Calculated properties

LaBN2 (R-3c), neutral N vacancy, N-rich by r2SCAN → formation energy 4.5 eV
thiogallate-type cadmium aluminum selenide, neutral cadmium monovacancy (V_Cd), Cd-rich by r2SCAN+rVV10 → formation energy 3.8 eV
lanthanum stannate pyrochlore, neutral oxygen monovacancy (V_O), O-rich by r2SCAN → formation energy 4.8 eV
tantalum nitride Ta2N3 (No. 115), neutral nitrogen monovacancy (V_N), N-rich by LDA → formation energy 2.5 eV
LaCuSe2 (P21/c), neutral Se vacancy, Se-rich by r2SCAN → formation energy 3.6 eV
potassium iron chromium oxide K4FeCrO8 (No. 11), neutral oxygen monovacancy (V_O), O-rich by r2SCAN → formation energy 1.6 eV